Calculated properties

Q: What does HSE06 (relaxed in HSE06) give for substitutional N on the O site in amorphous In-Ga-O (In:Ga = 1:5) (at an O site originally bonded to Ga at 1.84 Å, Ga at 1.84 Å, Ga at 1.92 Å) (remark: a learned potential made the glass; not checked against measurements, and a related check on crystals missed; one site in one model)?
A: The (0/-1) thermodynamic transition level below the conduction band edge is 1.22 eV and the acceptor ionization energy (0/-1) is 2.04 eV.